{"compound": "rock-salt CsH", "space_group": "Fm-3m", "method": "DD-RSH-CAM with spin-orbit coupling", "calculated lowest direct band-to-band transition energy minus band gap in DD-RSH-CAM [eV]": 0.00}
{"compound": "CuFRaSe", "space_group": "P4/nmm", "method": "r2SCAN+rVV10", "formation energy [eV atom⁻¹]": -2.19}
{"compound": "Na5Cr(PO4)2F2", "space_group": "P-3", "method": "r2SCAN+U", "formation energy [eV atom⁻¹]": -2.63}
{"compound": "B2CdO6Si", "space_group": "R-3", "method": "r2SCAN, of the electrons alone, at long wavelengths", "refractive index": 1.804, "optical birefringence": 0.085}
{"compound": "Cu3KSe2", "space_group": "C2/m", "method": "r2SCAN+rVV10, averaged at 300 K", "avg. m_h* [m0]": 0.67}
{"compound": "CuNi3O4", "space_group": "Cmmm", "method": "r2SCAN", "remark": "the magnetic order is undecided", "net magnetic moment μ [μB/atom]": 0.00}
{"compound": "AgHPd3", "space_group": "Pm-3m", "method": "PBE", "formation energy [eV atom⁻¹]": -0.07}
{"compound": "Sr2Pd2Cd", "space_group": "Immm", "method": "r2SCAN+rVV10", "formation energy [eV atom⁻¹]": -0.59}